Simulation summary

Task: estimate the DFT-r2SCAN result for TiSiO4 [Cmmm].
Answer: modulus of rigidity (G) 161 GPa and modulus of elasticity 403 GPa

Q: What does r2SCAN+rVV10 give for hexagonal La2O2S [P-3m1]?
A: The modulus of rigidity (G) is 54 GPa and the modulus of elasticity is 139 GPa.

Task: estimate the DFT-r2SCAN result for TmFe2Si2 [I4/mmm].
Answer: modulus of rigidity (G) 71 GPa and modulus of elasticity 181 GPa

Q: What does DFT-r2SCAN give for Y3Pd2Au3 [P-62m]?
A: The modulus of rigidity (G) is 34 GPa and the modulus of elasticity is 91 GPa.

Q: What does DFT-r2SCAN give for Ba3GeO4 [Pnma]?
A: The modulus of rigidity (G) is 31 GPa and the modulus of elasticity is 80 GPa.

Task: estimate the DFT-r2SCAN result for NaBO2 [R-3c].
Answer: modulus of rigidity (G) 23 GPa and modulus of elasticity 60 GPa

Q: What does r2SCAN+rVV10 give for SrCaMgP2 [Cmc21]?
A: The modulus of rigidity (G) is 34 GPa and the modulus of elasticity is 84 GPa.

Q: What does DFT-r2SCAN give for H-type La2Si2O7?
A: The modulus of rigidity (G) is 46 GPa and the modulus of elasticity is 117 GPa.

Task: estimate the DFT-r2SCAN result for Hf2SnC MAX phase [P63/mmc].
Answer: modulus of rigidity (G) 94 GPa and modulus of elasticity 232 GPa
When Hf2SnC (P63/mmc) is measured, the Young's modulus is 237 GPa (211 MAX phase).

Task: estimate the DFT-r2SCAN result for ScTiSb [P4/nmm].
Answer: modulus of rigidity (G) 48 GPa and modulus of elasticity 123 GPa

Q: What does DFT-r2SCAN give for Y3BiSe2 [P-3m1]?
A: The modulus of rigidity (G) is 37 GPa and the modulus of elasticity is 96 GPa.

Q: What does r2SCAN+U give for hübnerite (MnWO4)?
A: The modulus of rigidity (G) is 54.6 GPa and the modulus of elasticity is 145 GPa.

Q: What does DFT-r2SCAN give for Ba2InNbO6 [Fm-3m]?
A: The modulus of rigidity (G) is 87 GPa and the modulus of elasticity is 221 GPa.

Q: What does DFT-r2SCAN give for Y3Rh3Ga8 [Immm]?
A: The modulus of rigidity (G) is 56 GPa and the modulus of elasticity is 143 GPa.

Q: What does r2SCAN+rVV10 give for TlLaS2 [R-3m]?
A: The modulus of rigidity (G) is 23 GPa and the modulus of elasticity is 60 GPa.

Q: What does r2SCAN+rVV10 give for BiRuTe [P21/c]?
A: The modulus of rigidity (G) is 71 GPa and the modulus of elasticity is 176 GPa.